Q: What does r²SCAN give for HfN (P63/mmc)?
A: The resistivity at 300 K of a square wire 8 nm wide in r2SCAN is 38.5 μΩ cm.